Computed values

1. hexagonal La (0001)/MgGeO₃ (11-1) junction: r2SCAN+rVV10 (remark: this method failed a lab check: work of separation) work of separation W_sep 2.40 J m-2
2. I4/mmm TiAl3(001) on P42/n Zr3Si(100): r2SCAN+rVV10 work of separation W_sep 3.26 J m-2, minimum atom–atom distance between film and substrate 2.58 Å, contact potential difference Φ(film) − Φ(substrate) 0.72 eV